Calculated properties

| Formula | Symmetry | Case | Theory | Remark | Result | experimental value |
|---|---|---|---|---|---|---|
| monoclinic TiGeO4 | No. 12 | (110) facet, 10.5 Å thick film | rigid-ion Morse (force field) | - | surface energy 1.51 J/m² | - |
| monoclinic GeO2 (germanium dioxide) | No. 12 | - | SevenNet-0 (machine-learned potential) | - | Hill shear modulus 79.00 GPa; aggregate Young's modulus Y (VRH) 204.2 GPa; Poisson's ratio (Hill) 0.292; longitudinal sound speed in the polycrystalline material 6.913 km/s; transverse wave speed c_T in a polycrystalline solid 3.744 km/s; Θ_D (elastic) 572.1 K | GeO2 (amorphous): shear modulus = 18 GPa, Poisson's ratio = 0.192, longitudinal speed of sound = 3510 m/s; GeO2 (amorphous, vitreous): Young's modulus = 45 GPa (77 K); GeO2 (rutile, P42/mnm): transverse speed of sound = 4.902 km/s (293 K, Hill average of single-crystal elastic constants, ultrasonic pulse); GeO2 (tetragonal, P42/mnm): Debye temperature = 870 K |
| HfTiSi2 | C2 | - | HSE06 | - | calculated energy gap 0.00 eV | - |
| CdO | - | (110) film, about 11 Å thick | HSE03 | doubtful: this k-mesh is coarse for a metal | IP 5.28 eV | - |
| monoclinic CuAlSSe | No. 9 | - | rMS-RPBEl | - | calculated maximum gap around the Fermi energy 1.749 eV; calculated E_gap (HOMO-LUMO) 1.749 eV | - |
| trigonal Sn5S8Se2 | No. 164 | sulfur-site bromine (Br_S) (site 3 of 4), substituted fraction x = 1/24 | LDA | doubtful | net spin magnetisation per cell 0.006 μB; highest spin magnetic moment among all atomic sites 0.000 μB | - |
| orthorhombic La3Cu | No. 62 | (100) facet, 7.0 Å thick film | HISS | - | average DOS within approximately ±0.2 eV of the Fermi level 1.067 states/eV per atom | - |
| tetragonal CuGaAl | No. 129 | - | LDA | doubtful: it includes the strain energy of another functional's geometry | E_f -0.16 eV atom⁻¹ | - |
| monoclinic In3P2As | No. 5 | (100) facet, 18.9 Å thick film | PBEsol+D3 | - | calculated energy gap 0.70 eV | - |
| monoclinic CaTlI3 | No. 11 | sheet, layer count 1 | HISS+SOC | - | calculated direct gap E_g,dir 3.846 eV | - |
| tetragonal TiV27Co4 | No. 139 | - | r2SCAN | - | a 8.338 Å; cell parameter along the c axis 11.77 Å | - |
| monoclinic ZrPt2S6 | No. 12 | sheet, layer count 1 | rVV10 | - | calculated direct gap E_g,dir 1.340 eV | - |